First-principles data

An O atom (bonded to 1 Ga and 2 Zn; to 1 In, 1 Ga and 2 Zn without the defect; 2.76 Å from the defect) at interstitial H (charge -1; as a hydroxyl; nearest metals Zn at 2.3 Å, Ga at 2.5 Å, Zn at 2.8 Å, Ga at 2.9 Å and Ga at 3.2 Å) in am-InGaZnO4 was studied in DFT (r2SCAN) (remark: such values missed their lab check; a learned potential made the glass; it may ionize in a larger cell; metals trap two of the electrons, and in HSE06 such forms are almost never as stable as charge +1; includes a lasting rearrangement of the glass; the sign means little, as η is near 1), where its ¹⁷O C_Q equals 5.60 MHz and its asymmetry parameter of the nuclear quadrupole interaction equals 0.96.